Task: estimate the r2SCAN result for LaRu2As2 (space group I4/mmm).
Answer: TCR at 300 K 0.34 % per K, resistivity ρ at T = 77 K 20 μΩ cm, 8 nm wire resistivity at 300 K along the best of three axes 48 μΩ cm, current-weighted MFP at 300 K 1.9 nm, τ_Drude (300 K) 3.2 fs and κe (Wiedemann–Franz, 300 K) 8.5 W/m·K

Task: estimate the PBEsol + spin-orbit coupling result for PtSi2 (space group Pnnm).
Answer: TCR at 300 K 0.39 % per K, resistivity ρ at T = 77 K 3.7 μΩ cm, 8 nm wire resistivity at 300 K along the best of three axes 26 μΩ cm, current-weighted MFP at 300 K 7.7 nm, τ_Drude (300 K) 12 fs and κe (Wiedemann–Franz, 300 K) 27 W/m·K

Task: estimate the r2SCAN result for YMg2Pd5 (space group I4/mmm).
Answer: TCR at 300 K 0.36 % per K, resistivity ρ at T = 77 K 1.6 μΩ cm, 8 nm wire resistivity at 300 K along the best of three axes 19 μΩ cm, current-weighted MFP at 300 K 21 nm, τ_Drude (300 K) 28 fs and κe (Wiedemann–Franz, 300 K) 83 W/m·K

Task: estimate the PBEsol + spin-orbit coupling result for TiPdPtAu (space group I-4m2).
Answer: TCR at 300 K 0.37 % per K, resistivity ρ at T = 77 K 1.6 μΩ cm, 8 nm wire resistivity at 300 K along the best of three axes 18 μΩ cm, current-weighted MFP at 300 K 14 nm, τ_Drude (300 K) 26 fs and κe (Wiedemann–Franz, 300 K) 66 W/m·K

Q: What does r2SCAN give for SrPdSn3 (space group I4mm)?
A: The TCR at 300 K is 0.34 % per K, the resistivity ρ at T = 77 K is 5.0 μΩ cm, the 8 nm wire resistivity at 300 K along the best of three axes is 40 μΩ cm, the current-weighted MFP at 300 K is 8.8 nm, the τ_Drude (300 K) is 9.5 fs and the κe (Wiedemann–Franz, 300 K) is 31 W/m·K.

Task: estimate the r2SCAN result for ZrCu4Ag (space group F-43m).
Answer: TCR at 300 K 0.36 % per K, resistivity ρ at T = 77 K 4.8 μΩ cm, 8 nm wire resistivity at 300 K along the best of three axes 43 μΩ cm, current-weighted MFP at 300 K 4.2 nm, τ_Drude (300 K) 9.2 fs and κe (Wiedemann–Franz, 300 K) 24 W/m·K

Task: estimate the r2SCAN result for D023-ZrGa3.
Answer: TCR at 300 K 0.36 % per K, resistivity ρ at T = 77 K 2.0 μΩ cm, 8 nm wire resistivity at 300 K along the best of three axes 28 μΩ cm, current-weighted MFP at 300 K 15 nm, τ_Drude (300 K) 16 fs and κe (Wiedemann–Franz, 300 K) 58 W/m·K

Q: What does r2SCAN give for SrLa2Ag3 (space group P4/mmm)?
A: The TCR at 300 K is 0.34 % per K, the resistivity ρ at T = 77 K is 8.7 μΩ cm, the 8 nm wire resistivity at 300 K along the best of three axes is 39 μΩ cm, the current-weighted MFP at 300 K is 3.9 nm, the τ_Drude (300 K) is 7.0 fs and the κe (Wiedemann–Franz, 300 K) is 19 W/m·K.

Q: What does r2SCAN give for Ca2Cu (space group Pnma)?
A: The TCR at 300 K is 0.35 % per K, the resistivity ρ at T = 77 K is 3.2 μΩ cm, the 8 nm wire resistivity at 300 K along the best of three axes is 31 μΩ cm, the current-weighted MFP at 300 K is 13 nm, the τ_Drude (300 K) is 24 fs and the κe (Wiedemann–Franz, 300 K) is 44 W/m·K.

Q: What does r2SCAN give for HfRhIrZn (space group F-43m)?
A: The TCR at 300 K is 0.35 % per K, the resistivity ρ at T = 77 K is 1.8 μΩ cm, the 8 nm wire resistivity at 300 K along the best of three axes is 79 μΩ cm, the current-weighted MFP at 300 K is 49 nm, the τ_Drude (300 K) is 66 fs and the κe (Wiedemann–Franz, 300 K) is 71 W/m·K.

Task: estimate the r2SCAN result for Nb4NiP (space group P4/mcc).
Answer: TCR at 300 K 0.37 % per K, resistivity ρ at T = 77 K 9.6 μΩ cm, 8 nm wire resistivity at 300 K along the best of three axes 62 μΩ cm, current-weighted MFP at 300 K 2.5 nm, τ_Drude (300 K) 7.7 fs and κe (Wiedemann–Franz, 300 K) 10 W/m·K

Task: estimate the r2SCAN result for BaIr2In9 (space group P6/mmm).
Answer: TCR at 300 K 0.34 % per K, resistivity ρ at T = 77 K 7.3 μΩ cm, 8 nm wire resistivity at 300 K along the best of three axes 55 μΩ cm, current-weighted MFP at 300 K 14 nm, τ_Drude (300 K) 18 fs and κe (Wiedemann–Franz, 300 K) 22 W/m·K